Calculated properties

Q: What does r2SCAN meta-GGA give for YZnAl (space group Pnma)?
A: The bulk elastic modulus is 76 GPa.

Q: What does r²SCAN+rVV10 give for C30H28N2NiS4 (space group P-1, triclinic)?
A: The bulk elastic modulus is 12 GPa.

Q: What does r2SCAN meta-GGA give for Ba3Pd4Al2 (space group C2/m, monoclinic)?
A: The bulk elastic modulus is 45 GPa.

Q: What does r²SCAN+rVV10 give for C8H6Cl2O2 (space group P-1, triclinic)?
A: The bulk elastic modulus is 13 GPa.

Q: What does r²SCAN+rVV10 give for Sr5In2As6 (space group Pbam, orthorhombic)?
A: The bulk elastic modulus is 48 GPa.

Task: estimate the r2SCAN meta-GGA result for Sc2NiGa (space group P4/mmm, tetragonal).
Answer: bulk elastic modulus 99 GPa

Task: estimate the r2SCAN meta-GGA result for Fe3Rh4 (space group I4/mmm, tetragonal).
Answer: bulk elastic modulus 212 GPa

Q: What does r2SCAN meta-GGA give for ScGaO3 (space group R-3, rhombohedral)?
A: The bulk elastic modulus is 209 GPa.

Q: What does r²SCAN+rVV10 give for Tl2PbHfS4 (space group C2/c, monoclinic)?
A: The bulk elastic modulus is 49 GPa.

Task: estimate the r2SCAN meta-GGA result for BaCaMgF6 (space group P-31c).
Answer: bulk elastic modulus 58 GPa

Task: estimate the r2SCAN meta-GGA result for Ba2CaGa2 (space group R-3m, rhombohedral).
Answer: bulk elastic modulus 22 GPa

Task: estimate the r2SCAN meta-GGA result for LiInSi2O6 pyroxene.
Answer: bulk elastic modulus 113 GPa

Q: What does r2SCAN meta-GGA give for Zn2PdO4 (space group P4_122, tetragonal)?
A: The bulk elastic modulus is 177 GPa.

Q: What does r2SCAN meta-GGA give for Zr3InB (space group Pm-3m)?
A: The bulk elastic modulus is 119 GPa.

Q: What does r²SCAN+rVV10 give for C12H10Br2 (space group C2/c, monoclinic)?
A: The bulk elastic modulus is 13 GPa.

Q: What does r2SCAN meta-GGA give for YBi2Cu2O4Se2 (space group I4/mmm, tetragonal)?
A: The bulk elastic modulus is 72 GPa.

Task: estimate the r2SCAN meta-GGA result for Y2Ag3BiSe6 (space group C2/m, monoclinic).
Answer: bulk elastic modulus 61 GPa

Q: What does r2SCAN meta-GGA give for CaTi2O5 (space group Pmmn, orthorhombic)?
A: The bulk elastic modulus is 72 GPa.

Q: What does r2SCAN meta-GGA give for ScCo2Ge2 (space group I4/mmm)?
A: The bulk elastic modulus is 121 GPa.

Task: estimate the r2SCAN meta-GGA result for ScMgTi (space group P4/nmm, tetragonal).
Answer: bulk elastic modulus 57 GPa

Task: estimate the r2SCAN meta-GGA result for Ba4PtZn3 (space group Pmm2).
Answer: bulk elastic modulus 22 GPa

Task: estimate the r2SCAN meta-GGA result for KAu4In2 (space group I4/mcm, tetragonal).
Answer: bulk elastic modulus 72 GPa

Task: estimate the r²SCAN+rVV10 result for Y3PdTe2 (space group C2/m).
Answer: bulk elastic modulus 62 GPa

Q: What does r2SCAN meta-GGA give for Rb2HfH6 (space group Ama2)?
A: The bulk elastic modulus is 35 GPa.